| formula | case | method | remark | result |
|---|---|---|---|---|
| amorphous SiO2 with 4.1 OH per nm² | etch step (*O)3SiF + PF5(g) → (*O)2SiF2 + *OPF4 (PF5 breaking the Si-O back bond), at the Si that starts bonded to F at 1.56, O at 1.61, O at 1.62 and O at 1.63 Å, whose 1.61 Å bond breaks, 1.45 nm² cell | RPBE//r²SCAN+rVV10 | r2SCAN+rVV10 missed its lab check on barriers; one patch of a glass that a learned potential made; one site of one small amorphous model; the surface is metastable, as it has a lower form | forward barrier from the adsorbed state 1.60 eV; transition-state energy minus the sum of the isolated reactant energies 1.64 eV; ΔE‡_rev 0.74 eV; largest energy rise from any state to a later one on the reaction profile (overall barrier) 1.64 eV |
| otherwise hydrogen-terminated 4H-SiC(0001) surface with steps one bilayer high | reaction H(g) + CH3* → CH2* + H2(g) (abstraction by a radical) at a surface C atom at a step's edge, a neighbouring C bears H, 2.62 nm² cell | r²SCAN+rVV10 | this method missed its lab check on barriers | Ea (relative to the adsorbed state) 0.18 eV; ΔE‡ measured from the infinitely separated reactants 0.12 eV; barrier for the back reaction of the adsorbed products 0.68 eV; effective energy barrier including the desorption step (largest climb from any state to any later state) 0.18 eV |
| amorphous Al2O3 | reaction Al-O + HF → Al-F + H-O of one molecule with one Al-O bond, at the bond with the lowest transition state found | rev-vdW-DF2 on r²SCAN+rVV10 geometries | barely checked against measurements; a learned potential made the glass; probably about 0.2 eV too low, to judge by coupled cluster on molecules; the search is unsure in glasses with a metal; the molecule may have easier ways to react; includes the molecule's move from another atom, where it may react more easily | barrier to reaction from the molecule's energetically most favourable state beside the bond 0.07 eV |
| otherwise H-terminated Si(001)-(2×1) with rebonded SB steps | reaction GeH3SiH3(g) → GeH2SiH3* + H* (dissociative adsorption) at two neighbouring rebonded atoms at a step's foot (bare Si and bare Si), 4.73 nm² cell | r²SCAN+rVV10 | this method missed its lab check on barriers | Ea (relative to the adsorbed state) 0.01 eV; ΔE‡ measured from the infinitely separated reactants -0.43 eV; backward reaction barrier 2.29 eV; maximum uphill energy along the reaction pathway, from any state to any later one 0.01 eV |
| a-HfO2 with a surface OH coverage of 6.7 per nm² | reaction O-H* + MoOF4 → O-MoOF3* + HF, 1.19 nm² cell | r²SCAN+rVV10 | this method missed its lab check on barriers; includes a rearrangement of the surface; one patch of a glass that a learned potential made; the adsorbed molecule has a nearly broken bond; the products lie above the transition state; the saddle covers only part of the step | activation energy Ea referenced to the adsorbed state 0.85 eV |
| amorphous Ta2O5 substrate (OH density 4.7/nm²) after the Ru(tmm)(CO)3 precursor chemisorbs on O-H* without ligand loss to give O-Ru(CO)3(tmm·H)* | reaction Ru(CO)3(tmm·H)* + H2 → RuH(CO)3* + tmm·H2, 1.27 nm² cell | ωB97M-V//r²SCAN+rVV10 | not checked against measurements; one patch of a glass that a learned potential made; the slab has a lower form | activation energy Ea referenced to the adsorbed state 1.73 eV; transition-state level, with the zero of energy at the separated reactants 1.35 eV; ΔE, separated reactants → adsorbed products -1.05 eV; reaction energy from the separated reactants to the separated products 0.18 eV; desorption energy of the gaseous by-product 1.23 eV |
| AlN (10-10) surface, NH2:Al = 1:1 and H:N = 1:1 in the top layer, NH2 on Al and H on N | reaction N-H* + SiH(NMe2)3 → N-SiH(NMe2)2* + HNMe2 (first ligand exchange), 0.93 nm² cell | r²SCAN+rVV10 | this method missed its lab check on barriers; other bonds change too | Ea (relative to the adsorbed state) 1.31 eV; ΔE‡ measured from the infinitely separated reactants 0.59 eV; barrier for the back reaction of the adsorbed products 1.35 eV; effective energy barrier including the desorption step (largest climb from any state to any later state) 1.31 eV |
| bare Ge(001)-(2×1) surface, biaxial strain +1.5% | reaction SiH4(g) → SiH3* + H* (dissociative adsorption) at the two atoms of one dimer (bare Ge and bare Ge), 2.64 nm² cell | rev-vdW-DF2//r²SCAN+rVV10 | r2SCAN+rVV10 missed its lab check on barriers | Ea (relative to the adsorbed state) 0.64 eV; ΔE‡ measured from the infinitely separated reactants 0.35 eV; backward reaction barrier 1.52 eV; maximum uphill energy along the reaction pathway, from any state to any later one 0.64 eV |
| YF3 (010) | ligand transfer F* + SiHCl(CH3)2 → Cl* + SiHF(CH3)2, which hands Cl to a top Y atom (originally bonded to 8 F), 1.66 nm² cell | RPBE//r²SCAN+rVV10 | r2SCAN+rVV10 missed its lab check on barriers; this method's largest rise lies between other states | activation energy Ea, referenced to the adsorbed state 0.95 eV; relative energy of the transition state, with the separated reactants as zero 1.27 eV; ETS − E_products(ads) 1.07 eV; overall activation barrier including product desorption (maximum energy increase from any state to a subsequent one) 1.36 eV |
| adsorbate-free Ge(001)-(2×1) | reaction As (adatom) + Ge (top layer) → As (top layer) + Ge (adatom) (an adatom's exchange into the top layer), 2.56 nm² cell | HSE06-D3(BJ)//r²SCAN+rVV10 | not checked against measurements; its electronic state is in doubt | reaction barrier 0.89 eV; backward reaction barrier 0.93 eV |
| MgSiO3 with an amorphous structure | reaction Si-O + NH3 → Si-NH2 + H-O of one molecule with one Si-O bond, at one 1.61 Å bond picked as typical, with the attacked Si bonded to 4 O, and the leaving O to 1 Si and 3 Mg at angles of 82°, 99° and 113° to the bond | r²SCAN on r²SCAN+rVV10 geometries | barely checked against measurements; a learned potential made the glass; other bonds change too; probably about 0.2 eV too low, to judge by coupled cluster on molecules; the search is unsure in glasses with a metal; includes the molecule's move from another atom, where it may react more easily; the attacked bond doesn't fully break | barrier to reaction from the molecule's energetically most favourable state beside the bond 1.62 eV |
| otherwise bare Si(001)-(2×1) | reaction CH3* + H* → CH4(g) (recombinative desorption) at the two atoms of one dimer (Si-CH3 and Ge-H), 2.36 nm² cell | HSE06-D3(BJ)//r²SCAN+rVV10 | r2SCAN+rVV10 missed its lab check on barriers; a higher saddle may lie on the way; other bonds change too; the surface rearranged as it relaxed | reaction barrier 2.34 eV; barrier for the back reaction of the adsorbed products 1.15 eV |